Calculated properties

crystal, system, functional, remark, result
otherwise hydrogen-covered 4H-SiC(11-20), "reaction H(g) + CH3* → CH2* + H2(g) (abstraction by a radical) at a surface Si atom, neighbouring C site occupied by H, cell area 1.07 nm²", ωB97M-V//r²SCAN+rVV10, not checked against measurements, "adsorption energy prior to reaction, negative for binding 0.01 eV; ΔE_rxn from the separated reactants to the separated products -0.10 eV"
α-cristobalite SiO2(101) with 4.9 Q3 silanols (single Si-OH) per nm², "reaction La-O-H* + Hf(NMe2)4 → La-O-Hf(NMe2)3* + HNMe2 (next cycle's ligand exchange; following O-H* + LaCp3 → O-La(C5H5)2* + CpH and then O-La(C5H5)2* + H2O → O-La(C5H5)(OH)* + CpH and then O-La(C5H5)(OH)* + H2O → O-La(OH)2* + CpH; the grafted La is bonded to two O and two OH of the surface), surface supercell of 1.63 nm²", r²SCAN+rVV10, not checked against measurements; other bonds change too, "adsorption energy prior to reaction, negative for binding -2.69 eV"
"hydroxylated β-Ga2O3(010), with 5.8 terminal OH and 5.8 bridging OH per nm²", "reaction OH* + EtSH → SEt* + H2O (surface group's replacement), 1.37 nm² cell", r²SCAN+rVV10, not checked against measurements, "adsorption energy prior to reaction, negative for binding -0.82 eV; ΔE_rxn from the separated reactants to the separated products -0.19 eV; ΔE_rxn from the separated reactants to the separated products, at the most favourable site found -0.30 eV; E(adsorbed products) − E(separated reactants), before desorption -0.81 eV; energy of desorption of the gaseous product 0.62 eV"
β-Si3N4(0001) with mixed NH2 (6.0 per nm²) and NH (6.0 per nm²) termination, "reaction N-H* + SiH4 → N-SiH3* + H2 (first ligand exchange), surface supercell of 1.50 nm²", RPBE//r²SCAN+rVV10, not checked against measurements, "adsorption energy prior to reaction, negative for binding 0.21 eV; ΔE_rxn from the separated reactants to the separated products -0.16 eV; E(adsorbed products) − E(separated reactants), before desorption -0.15 eV; energy of desorption of the gaseous product -0.01 eV"
"GaN(10-10) surface, no adsorbates or surface termination groups", "reaction HfCl4 → HfCl3* + Cl* (dissociative adsorption), surface supercell of 0.99 nm²", ωB97M-V//r²SCAN+rVV10, not checked against measurements, "adsorption energy prior to reaction, negative for binding -4.16 eV; overall reaction energy, from the separated reactants to the product -3.87 eV"
chlorine-passivated Ge(100)-2×1 surface with one chlorine atom on each dimer atom, "etch step (*Ge)2(*GeCl)GeCl + Br2(g) → (*Ge)2GeBrCl + *GeBrCl (Br2 breaking the Ge-Ge dimer bond), in-plane cell area of 1.28 nm²", RPBE//r²SCAN+rVV10, not checked against measurements, pre-reaction adsorption energy (negative = favorable) 0.13 eV; energy of the product state with respect to the non-interacting reactants 0.51 eV
dimer-reconstructed Si(100)-(2×1) surface with each dimer atom capped by one Cl, "etch step (*Ge)(*Si)SiCl2 + Cl(g) → (*Si)SiCl3 + *Ge• (Cl• breaking the Si-Ge back bond, from the Si side; once the site has reacted with 1 Cl2; Ge in place of one of the site's Si neighbours), cell area 1.18 nm²", RPBE//r²SCAN+rVV10, not checked against measurements; includes the strain of a crowded layer; without the halogen atom's spin-orbit coupling, "pre-reaction adsorption energy, negative for a bound state -0.23 eV; reaction energy ΔE_r from the isolated reactants to the product -1.88 eV"
"hydroxylated monoclinic-phase HfO2 (-111), OH site density 2.3 per nm² terminal plus 2.3 per nm² bridging", "reaction O-Hf(OMe)3* + H2O → O-Hf(OH)(OMe)2* + MeOH (co-reactant's ligand exchange; following O-H* + Hf(OMe)4 → O-Hf(OMe)3* + MeOH; the grafted Hf is bonded to two O of the surface), surface supercell of 1.31 nm²", rev-vdW-DF2//r²SCAN+rVV10, not checked against measurements, "adsorption energy prior to reaction, negative for binding -1.17 eV; ΔE_rxn from the separated reactants to the separated products 0.14 eV; E(adsorbed products) − E(separated reactants), before desorption -0.41 eV; energy of desorption of the gaseous product 0.55 eV"
"2×1-reconstructed Si(001), otherwise H-terminated", "reaction BH3(g) → BH2* + H* (dissociative adsorption) at the two atoms of one dimer (bare Ge and bare Ge), surface supercell of 2.36 nm²", r²SCAN+rVV10, not checked against measurements, "adsorption energy prior to reaction, negative for binding -1.66 eV; overall reaction energy, from the separated reactants to the product -1.82 eV"
"amorphous-phase InGaZnO4 with a clean, unfunctionalized surface", "etch step Br2(g) → Br (on 1 In and 1 Zn) + Br (on 1 O) (Br2 breaking its Br-Br bond), in-plane cell area of 1.16 nm²", r²SCAN+rVV10, not checked against measurements; one patch of a glass that a learned potential made, pre-reaction adsorption energy (negative = favorable) -1.48 eV; energy of the product state with respect to the non-interacting reactants -1.20 eV
β-ZrF4(100) with one added ZrF4 unit, "ligand transfer F* + SiCl4 → Cl* + SiFCl3, which hands Cl to the added Zr atom (originally bonded to 6 F), 1.54 nm² cell", rev-vdW-DF2//r²SCAN+rVV10, not checked against measurements, "pre-reaction adsorption energy, negative for a bound state -0.34 eV; ΔE_rxn (separated reactants → separated products) -0.19 eV; energy of the adsorbed products relative to the separated reactants, before desorption -0.51 eV; ΔE_des of the gaseous product 0.33 eV"